First-principles data

At the r²SCAN level, YPtF7 (P21/c) shows a d_NN(Pt–F) of 1.93 Å and a d_NN(Y–F) of 2.16 Å.

At the r2SCAN+rVV10 level, C13H8AgF3N2O3S2 (P-1) shows a d_NN(Ag–N) of 2.17 Å.

According to r2SCAN+rVV10, Cs3Sn2I2Cl5 (I4/mmm) has a d_NN(Sn–Cl) of 2.77 Å, a d_NN(Sn–I) of 3.16 Å and a d_NN(Cs–Cl) of 3.70 Å.

At the r²SCAN level, Zr2Nb4Ge3C3 (C2/c) shows a d_NN(Nb–C) of 2.20 Å, a d_NN(Zr–C) of 2.30 Å and a d_NN(Nb–Ge) of 2.77 Å.

According to r2SCAN+U, Ra2CeReO6 (Fm-3m) has a d_NN(Re–O) of 2.01 Å, a d_NN(Ce–O) of 2.27 Å and a d_NN(Ra–O) of 3.03 Å.

At the r²SCAN level, Pd6CuAu (P4/mmm) shows a d_NN(Pd–Cu) of 2.70 Å, a shortest Pd–Pd bond length of 2.70 Å and a d_NN(Pd–Au) of 2.76 Å.

At the r2SCAN+rVV10 level, NaCu2ZrCl8 (P-1) shows a d_NN(Cu–Cl) of 2.22 Å, a d_NN(Zr–Cl) of 2.43 Å and a d_NN(Na–Cl) of 2.72 Å.

According to r²SCAN, AcGaOS2 (Pbcm) has a d_NN(Ga–O) of 1.90 Å, a d_NN(Ga–S) of 2.21 Å and a d_NN(Ac–O) of 2.60 Å.

At the r²SCAN level, Mg5Sb (Cmmm) shows a shortest Mg–Mg bond length of 3.11 Å and a d_NN(Mg–Sb) of 3.11 Å.

At the r2SCAN+U level, orthorhombic HoNiO3 shows a d_NN(Ni–O) of 1.92 Å and a d_NN(Ho–O) of 2.23 Å.

According to r2SCAN+rVV10, CsMgAs (P4/nmm) has a d_NN(Mg–As) of 2.72 Å and a d_NN(Cs–As) of 3.65 Å.

According to r2SCAN+U, BaCuAs2O7 (P21/c) has a d_NN(As–O) of 1.65 Å, a d_NN(Cu–O) of 1.93 Å and a d_NN(Ba–O) of 2.64 Å.

At the r²SCAN level, Ba3ScSb2O9 (P-3m1) shows a d_NN(Sb–O) of 2.01 Å, a d_NN(Sc–O) of 2.12 Å and a d_NN(Ba–O) of 2.93 Å.

At the r2SCAN+rVV10 level, Ba3In2As4 (C2/c) shows a d_NN(In–As) of 2.65 Å and a d_NN(Ba–As) of 3.21 Å.

According to r²SCAN, Sr3Cu2Zn4 (C2/m) has a d_NN(Cu–Zn) of 2.51 Å and a d_NN(Sr–Zn) of 3.20 Å.

According to r²SCAN, CoPdGe4 (R-3m) has a d_NN(Co–Ge) of 2.40 Å and a d_NN(Pd–Ge) of 2.58 Å.

At the r²SCAN level, YRhAgIn (F-43m) shows a d_NN(Rh–In) of 2.94 Å, a d_NN(Y–Ag) of 2.94 Å and a d_NN(Y–Rh) of 2.94 Å.

At the r²SCAN level, In15Sn4Bi (P4/mmm) shows a d_NN(In–Sn) of 3.27 Å, a shortest In–In bond length of 3.28 Å and a d_NN(In–Bi) of 3.36 Å.

At the r2SCAN+rVV10 level, BaCaAuTe3 (Cmcm) shows a d_NN(Au–Te) of 2.75 Å, a d_NN(Ca–Te) of 3.10 Å and a d_NN(Ba–Te) of 3.49 Å.

At the r²SCAN level, HfTi5In2 (I4/mmm) shows a d_NN(Hf–Ti) of 2.88 Å, a shortest Ti–Ti bond length of 2.88 Å and a d_NN(Ti–In) of 2.94 Å.

According to r2SCAN+rVV10, La3AuN (Cmcm) has a d_NN(La–N) of 2.53 Å and a d_NN(La–Au) of 3.03 Å.

At the r²SCAN level, NiAu3 (P4/mmm) shows a d_NN(Ni–Au) of 2.63 Å and a shortest Au–Au bond length of 2.91 Å.

According to r2SCAN+rVV10, AsP (P3m1) has a d_NN(As–P) of 2.37 Å.

At the r2SCAN+U+rVV10 level, Li2SnVBr6 (R3) shows a d_NN(Li–Br) of 2.64 Å, a d_NN(V–Br) of 2.65 Å and a d_NN(Sn–Br) of 2.93 Å.